First-principles data

r²SCAN predicts that TbPd2Sn (Fm-3m) has an interband ε2 (0.5 eV) of 46, an interband ε2 (0.75 eV) of 38, an interband ε2 (1 eV) of 25, an interband ε2 (1.25 eV) of 31, an interband ε2 (1.5 eV) of 21 and an interband ε2 (2 eV) of 12.
r²SCAN predicts that tetragonal CuTh$_{2}$ (I4/mcm, #140) has an interband ε2 (0.5 eV) of 154, an interband ε2 (0.75 eV) of 103, an interband ε2 (1 eV) of 78, an interband ε2 (1.25 eV) of 60, an interband ε2 (1.5 eV) of 48 and an interband ε2 (2 eV) of 31.
r²SCAN predicts that cubic GaMn$_{4}$Mo (F-43m, #216) has an interband ε2 (0.5 eV) of 94, an interband ε2 (0.75 eV) of 57, an interband ε2 (1 eV) of 46, an interband ε2 (1.25 eV) of 51, an interband ε2 (1.5 eV) of 43 and an interband ε2 (2 eV) of 36.
r²SCAN predicts that orthorhombic Al$_{2}$PdSr (Cmcm, #63) has an interband ε2 (3 eV) of 8.6 and an interband ε2 (5 eV) of 4.0.
r²SCAN gives tetragonal CoNdSi (P4/nmm, #129) an interband ε2 (0.5 eV) of 28, an interband ε2 (0.75 eV) of 35, an interband ε2 (1 eV) of 31, an interband ε2 (1.25 eV) of 27, an interband ε2 (1.5 eV) of 19 and an interband ε2 (2 eV) of 16.
r²SCAN gives Au8Zn3In2 (Cmmm) an interband ε2 (3 eV) of 5.8 and an interband ε2 (5 eV) of 3.9.
r²SCAN gives antiperovskite CuCo$_{3}$N an interband ε2 (3 eV) of 10 and an interband ε2 (5 eV) of 11.
r²SCAN predicts that tetragonal Zn$_{4}$Au$_{5}$Pd (P4/mmm, #123) has an interband ε2 (3 eV) of 7.5 and an interband ε2 (5 eV) of 4.4.
r²SCAN predicts that tetragonal Ga$_{2}$Ni$_{2}$CaB (P4/mmm, #123) has an interband ε2 (0.5 eV) of 44, an interband ε2 (0.75 eV) of 19, an interband ε2 (1 eV) of 20, an interband ε2 (1.25 eV) of 25, an interband ε2 (1.5 eV) of 12 and an interband ε2 (2 eV) of 13.
r²SCAN predicts that cubic InAgRhY (F-43m, #216) has an interband ε2 (0.5 eV) of 90, an interband ε2 (0.75 eV) of 31, an interband ε2 (1 eV) of 27, an interband ε2 (1.25 eV) of 20, an interband ε2 (1.5 eV) of 11 and an interband ε2 (2 eV) of 11.
r²SCAN predicts that tetragonal IrMnCaSi$_{2}$ (I-4m2, #119) has an interband ε2 (3 eV) of 11 and an interband ε2 (5 eV) of 7.1.
r²SCAN predicts that orthorhombic Au$_{3}$PtSc$_{4}$ (Pmm2, #25) has an interband ε2 (3 eV) of 8.9 and an interband ε2 (5 eV) of 8.6.
r²SCAN gives rhombohedral Al$_{6}$AgLa$_{2}$Si$_{4}$ (R-3m, #166) an interband ε2 (0.5 eV) of 18, an interband ε2 (0.75 eV) of 25, an interband ε2 (1 eV) of 19, an interband ε2 (1.25 eV) of 14, an interband ε2 (1.5 eV) of 14 and an interband ε2 (2 eV) of 18.
r²SCAN gives tetragonal GaMg$_{2}$SrGe (I4mm, #107) an interband ε2 (3 eV) of 12 and an interband ε2 (5 eV) of 5.4.
r²SCAN gives tetragonal InAuMg$_{6}$ (P4/mmm, #123) an interband ε2 (0.5 eV) of 148, an interband ε2 (0.75 eV) of 47, an interband ε2 (1 eV) of 29, an interband ε2 (1.25 eV) of 32, an interband ε2 (1.5 eV) of 38 and an interband ε2 (2 eV) of 18.
r²SCAN gives rhombohedral PaLi$_{6}$O$_{6}$ (R-3m, #166) an interband ε2 (0.5 eV) of 7.5, an interband ε2 (0.75 eV) of 1.5, an interband ε2 (1 eV) of 2.2, an interband ε2 (1.25 eV) of 1.4, an interband ε2 (1.5 eV) of 2.1 and an interband ε2 (2 eV) of 1.3.
r²SCAN gives monoclinic Ni$_{2}$Mg$_{3}$Y$_{2}$ (C2/m, #12) an interband ε2 (3 eV) of 8.9 and an interband ε2 (5 eV) of 4.2.
r²SCAN predicts that rhombohedral Pt$_{4}$Er$_{3}$ (R-3, #148) has an interband ε2 (0.5 eV) of 72, an interband ε2 (0.75 eV) of 50, an interband ε2 (1 eV) of 45, an interband ε2 (1.25 eV) of 36, an interband ε2 (1.5 eV) of 29 and an interband ε2 (2 eV) of 20.
r2SCAN+rVV10 predicts that cubic Bi$_{2}$Ba$_{6}$NS (Fm-3m, #225) has an interband ε2 (0.5 eV) of 16, an interband ε2 (0.75 eV) of 5.7, an interband ε2 (1 eV) of 0.99, an interband ε2 (1.25 eV) of 0.40, an interband ε2 (1.5 eV) of 0.29 and an interband ε2 (2 eV) of 6.0.
r²SCAN gives tetragonal Pd$_{7}$Hf (I4/mmm, #139) an interband ε2 (0.5 eV) of 51, an interband ε2 (0.75 eV) of 31, an interband ε2 (1 eV) of 40, an interband ε2 (1.25 eV) of 34, an interband ε2 (1.5 eV) of 32 and an interband ε2 (2 eV) of 28.
r²SCAN predicts that monoclinic Cu$_{4}$Ba$_{3}$Si$_{4}$ (C2/m, #12) has an interband ε2 (3 eV) of 8.1 and an interband ε2 (5 eV) of 7.0.
r²SCAN gives monoclinic AlAu$_{6}$Ge$_{2}$ (C2/m, #12) an interband ε2 (3 eV) of 10 and an interband ε2 (5 eV) of 5.3.
r²SCAN gives tetragonal InAu$_{2}$Pd$_{5}$ (I4/mmm, #139) an interband ε2 (0.5 eV) of 72, an interband ε2 (0.75 eV) of 89, an interband ε2 (1 eV) of 50, an interband ε2 (1.25 eV) of 31, an interband ε2 (1.5 eV) of 24 and an interband ε2 (2 eV) of 17.
r²SCAN predicts that tetragonal Cu$_{8}$Rh (I4/mmm, #139) has an interband ε2 (3 eV) of 9.8 and an interband ε2 (5 eV) of 6.0.